1. Hf2InN (space group P63/mmc, no. 194), isolated C solute atom: r²SCAN heat of solution of C on N's site -2.70 eV, heat of solution of C on N's site at saturation -0.20 eV, change of volume by one atom of C on N's site 2.6 Å³